Simulation summary

Q: What does PBEsol give for an antimony atom occupying a germanium lattice site (Sb(Ge)) (site 1 of 3) in a sheet of Ge4SSe3 (1 in 16) (remark: doubtful: the moment doesn't fit the electron count, so bands are partly filled on this k-mesh)?
A: The net spin magnetisation per cell is 0.500 Bohr magnetons and the maximum atom-resolved spin moment is 0.084 Bohr magnetons.

Task: estimate the PBEsol result for neutral antisite carbon on the nitrogen sublattice (C(N)) in NiCN2 (space group No. 63) (32-atom cell) (remark: doubtful: the moment doesn't fit the electron count, so bands are partly filled on this k-mesh).
Answer: net spin magnetisation per cell 0.593 Bohr magnetons and maximum atom-resolved spin moment 1.047 Bohr magnetons

Task: estimate the r2SCAN+rVV10 result for a neutral vacant arsenic site (Va(As)) (site 2 of 2) in Rb2As3 (space group No. 69) (30-atom cell).
Answer: net spin magnetisation per cell 1 Bohr magnetons and maximum atom-resolved spin moment 0.155 Bohr magnetons

Q: What does PBEsol give for rubidium substituting for potassium in K₂RuF₂Cl₄ (space group C2/m, monoclinic) (1 in 8)?
A: The net spin magnetisation per cell is 8 Bohr magnetons and the maximum atom-resolved spin moment is 1.198 Bohr magnetons.